Compound; Space group; Theory; Remark; Formation energy [eV/atom]
TaWRu6; No. 123; r2SCAN+SOC; -; -0.11
SrBiAsO6; No. 149; HSE06; doubtful: it includes the strain energy of another functional's geometry; -1.54
ScNbO4; Pnc2; TPSS; doubtful: it includes the strain energy of another functional's geometry; -3.11
Hf2NS; No. 194; HSE06; doubtful: it includes the strain energy of another functional's geometry; -1.57
Ga3AlBi3As; Pm; MACE-MPA-0 (machine-learned potential); -; -0.04
MgSc2SiO6; R-3; PBEsol; -; -3.15
BeHgS2; No. 115; r2SCAN; -; -0.63
InBr2I; No. 12; rev-vdW-DF2; -; -0.64